HSE06 predicts that In2TlRbCl4 [P2/m, monoclinic] has an arithmetic mean of the Voigt and Reuss shear moduli of 6.44 GPa, an E_Hill of 17.22 GPa, a maximum zone-centre vibrational frequency of the computational cell of 143.1 1/cm, a ν_VRH of 0.338, a longitudinal acoustic velocity (polycrystalline average) of 2.582 km/s and a shear sound speed (polycrystalline) of 1.277 km/s.
PET-MAD-S 1.6 (machine-learned potential) gives Li2Cu6ZrTiTe8 [F-43m] an arithmetic mean of the Voigt and Reuss shear moduli of 13.00 GPa, an E_Hill of 35.09 GPa, a maximum zone-centre vibrational frequency of the computational cell of 348.4 1/cm, a ΔH_mix relative to LiCu3TiTe4 (P-43m) and LiCu3ZrTe4 (P-43m) of 0.402 meV atom⁻¹, a ν_VRH of 0.350 and a longitudinal acoustic velocity (polycrystalline average) of 3.176 km/s.